crystal  symmetry  case  functional  remark  result
AuAl  P6₃/mcm, no. 193  -  HSE  -  density of electronic states g(E) within roughly 0.4 eV on either side of the Fermi level 0.167 states/eV per atom
Au₂Ag₆Sb  -  (010) thin film, around 13 Å in thickness, indices relative to the ordered structure's axes, outermost Ag exchanged for Hg  HSE  -  density of electronic states g(E) within roughly 0.2 eV on either side of the Fermi level 0.292 states/eV per atom
ilmenite-type ZnSnO3  R-3  Nb substituting for Zn, 1 in 8  r2SCAN+D3(BJ)-ATM  -  energy of substitution 0.1 eV
WMo₂Ru₅  Fmm2, no. 42  neutral W antisite on the Ru site (site 1 of 3), calculated in a cell of 32 atoms  HSE12s  -  density of electronic states g(E) within roughly 0.4 eV on either side of the Fermi level 0.724 states/eV per atom
potassium difluoroiodate (KIO₂F₂)  Pca2₁, no. 29  (100)-oriented surface, 8.3 Å thick film  vdW-DF  -  E_vac − E_CBM 2.1 eV
V2Mo  I4/mmm  (110) surface, 12.8 Å film  DFT-LDA  -  density of electronic states g(E) within roughly 0.2 eV on either side of the Fermi level 1.183 states/eV per atom
Sn₃Ge₃S₂Te₄  Cm, no. 8  -  GGA-PBEsol  -  unit-cell edge length a 21.90 Å; b-axis lattice constant 4.185 Å; lattice constant c 7.379 Å; lattice angle β of the conventional cell 109.6 °
YMn₆Ga₂Sn₄  P6/mmm, no. 191  -  r²SCAN  -  density of electronic states g(E) within roughly 0.4 eV on either side of the Fermi level 0.601 states/eV per atom; DOS spin polarization near EF -35.52 %; largest on-site spin moment 2.766 μ_B
dinickel boride (Ni₂B)  I4/mcm, no. 140  Sb on the Ni site, substitution level 1/16  rMS-RPBEl  doubtful: it includes the strain energy of another functional's geometry  energy of substitution 2.5 eV
GeSi₈C  Cm, no. 8  Sn on the Si site (site 5 of 8), 2.08% Sn doping  GFN1-xTB (tight binding)  -  calculated energy gap between occupied and unoccupied states 0.000 eV
La₃Zn₈In₃  C2/m, no. 12  Pb on the In site (8-fold site), substitution level 1/6  PET-OMat-S (machine-learned potential)  -  energy of substitution 0.2 eV
V₂Rh₃ (010) surface  Immm, no. 71  7.1 Å thick film  GGA-PBEsol  -  surface energy σ 3.0 J m⁻²